formula, symmetry, case, method, remark, result
rhombohedral TaHf2VC4, #166, -, DFT (PBEsol), -, softest optical mode frequency at q = 0 (negative if unstable) 104.7 cm-1
trigonal Cd3MgS4, #156, -, RS-DDH, -, calculated largest E_g near the Fermi energy 2.754 eV; calculated ε(lowest unoccupied) − ε(highest occupied) 2.754 eV
tetragonal Ge3N4, #141, "Fe_Ge defect (4-fold site), 1 in 12", DFT (PBEsol), -, cell spin magnetic moment 4.001 Bohr magnetons; largest atomic spin magnetic moment 3.097 Bohr magnetons
rhombohedral GaZnPdCa, #160, "(11-20) surface plane, 8.7 Å film", DFT (r2SCAN), -, surface energy per unit area 1.05 J/m²
monoclinic Cu5Mo, #10, -, DFT (PBEsol), -, reflectance (589 nm) 52.80 %; real part of the complex refractive index at 589 nm 3.575; optical constant k at λ = 589 nm 3.060; real part of the complex refractive index at 193 nm 1.532; optical constant k at λ = 193 nm 1.907
monoclinic Zr2Sc2Se5S, #6, -, hybrid DFT (HSE06), -, density of electronic states g(E) within roughly 0.4 eV on either side of the Fermi level 0.224 states/eV per atom; enthalpy of mixing ΔH_mix from the P-6c2 end members ScZrSe3 and ScZrS3 2.828 meV atom⁻¹
SrAg2GeSi, I4mm, "(100) surface, 4.4 Å film", DFT-LDA, -, density of electronic states g(E) within roughly 0.2 eV on either side of the Fermi level 0.596 states/eV per atom
Sr2CaPdAl3Ge2, Amm2, -, DFT-LDA, -, mean atomic volume 21.0 Å3/atom
trigonal Zr2HfC3, #164, "(10-10) surface plane, 5.7 Å film", hybrid DFT (HSE06), -, work function Φ 3.76 eV
monoclinic Sn2Au3Ca2, #12, "neutral V_Sn defect (13-fold site), 42-atom cell, from the pure elements", DFT (r2SCAN), doubtful, E_f 1.29 eV
Ta2Pd, Fmmm, "(001) surface, 12.8 Å film", optB88-vdW, doubtful: it includes the strain energy of another functional's geometry, surface energy per unit area 3.44 J/m²
CaAg3In, I4mm, "(100) surface, 6.2 Å film", HISS+SOC, doubtful: it includes the strain energy of another functional's geometry, surface energy per unit area 0.78 J/m²
tetragonal RhCs2F4Cl2, #139, "neutral V_Cs defect, 36-atom cell", HISS, -, calculated ε(lowest unoccupied) − ε(highest occupied) 0.000 eV; cell spin magnetic moment 5 Bohr magnetons; largest atomic spin magnetic moment 0.793 Bohr magnetons
monoclinic PdSeI2, #11, -, PBEsol+DMFT, -, largest persistent d-electron local moment in the paramagnet 0.020 Bohr magnetons; largest instantaneous d-shell magnetic moment 0.796 Bohr magnetons; QP mass enhancement 1.019
tetragonal SnCd3S4, #123, "P_S defect (next to 5 Cd and 1 Sn), 1 in 16", DFT-LDA, doubtful: it includes the strain energy of another functional's geometry, substitution energy E_sub 1.36 eV
hexagonal Mn3LaGe2, #194, "Cu_Mn defect (7-fold site), 16.7% Cu", MGGAC, -, largest atomic spin magnetic moment 4.157 Bohr magnetons
cubic Mn3Cr4CeO12, #204, -, MS0, not the ground state, spin polarization P close to the Fermi level -15.10 %; largest atomic spin magnetic moment 3.795 Bohr magnetons
NiV2O6, Amm2, "(010) surface, 5.3 Å film", DFT (r2SCAN), -, largest atomic spin magnetic moment 1.552 Bohr magnetons
cubic AlPt7, #225, "neutral V_Pt defect (next to 2 Al and 10 Pt), 32-atom cell, Al-rich", DFT (PBEsol), -, E_f 0.78 eV
Ga2Al2PSb3, Cm, "(010) surface, 10.5 Å film", TASK, -, ionization potential 5.04 eV
orthorhombic CaGe2O5, -, -, hybrid DFT (HSE06), -, calculated energy gap 4.83 eV
SrMg11Pt, C2/m, "Ca substituting for Sr, 1 in 4", MACE-MPA-0 (machine-learned potential), -, substitution energy E_sub 0.12 eV
rhombohedral LuSF, #166, "(11-20) surface plane, 3.9 Å film", hybrid DFT (HSE06), -, calculated energy gap 4.26 eV
tetragonal Ni4Y2Ge3Si, #115, "neutral V_Ni defect (site 1 of 3), 30-atom cell, from the pure elements", hybrid DFT (HSE06), doubtful: it includes the strain energy of another functional's geometry, E_f 1.35 eV